monoclinic Zr₂Ir₂Al₃Ga (Cm); DFT-r2SCAN; formation energy per atom: -0.88 eV per atom
monoclinic LuLi₅ (C2/m); PET-OMAD-S (machine-learned potential); formation energy per atom: 0.14 eV per atom
orthorhombic P₂S₃ (Pnma); r²SCAN+D3(BJ); formation energy per atom: -0.10 eV per atom; vs observed: P2S3 (phase not stated): formation enthalpy = -19.2 kcal/mol (relative to white phosphorus)
monoclinic ZrSn₃Te₇S (Pm); r²SCAN+D3(BJ) (remark: doubtful: it includes the strain energy of another functional's geometry); formation energy per atom: -0.39 eV per atom
orthorhombic Ru₂BC₃ (Fmm2); DFT-r2SCAN; formation energy per atom: 0.36 eV per atom
hexagonal Ti₃Ir₂NiSi₃ (P6̄2m); DFT (LDA); formation energy per atom: -0.85 eV per atom
CSiGe2 (Pmn21); DFT-PBEsol; formation energy per atom: 0.32 eV per atom
monoclinic Sc₆Bi₂SbSe₃ (C2/m); DFT (LDA); formation energy per atom: -1.27 eV per atom